a Me-amd overlayer on the Ru(0001) surface (1.59 nm² cell, Me-amd: N,N'-dimethylacetamidinate) was studied in rev-vdW-DF2 (remark: a forced packing, past saturation), where its surface work function at 4.4 adsorbates/nm² equals 2.68 eV and its mean net charge per adsorbate from Bader analysis, coverage 4.4 per nm² equals -0.47 e.
Within r2SCAN with semicore states, an In atom (bonded to 6 O at 2.07 to 2.63 Å) in a-In–Ga–Zn–O with cation ratio In:Ga:Zn = 5:1:6 (non-defective cell, melt-quench realization 3) (remark: such values missed their lab check, which had only other elements; a learned potential made the glass) is found to have a C_Q(¹¹⁵In) of -333 MHz.
Within PBEsol (partly with r2SCAN force constants) + T-matrix and Boltzmann transport, a Cr dopant on a Mg site in MgO (magnesia) (RTA at 300 K, q = +1, S = 3/2, n_def = 1×10²⁰ cm⁻³, without phonon–carrier scattering) (remark: the same calculation in r2SCAN missed its lab check on dopants that give free carriers; the defect's scattering is probably a little low; leaves out scattering by the defect's spin or reorientation) is found to have a frequency below which phonons carry 50% of the heat of 6.1 THz and a MFP at the 50% point of the phonon thermal conductivity accumulation function of 34 nm.
Within r2SCAN with HSE06 band edges, a Mg dopant on a Cu site in cuprite dicopper oxide (growth conditions chosen to minimise the dopant's formation energy, chemical potentials of -4.38 eV (Mg) and 0 eV (Cu) referenced to the elements) (remark: not checked against measurements) is found to have a formation energy at the VBM for charge state +1 of 1.58 eV and a formation energy for EF in the middle of the band gap of 2.60 eV.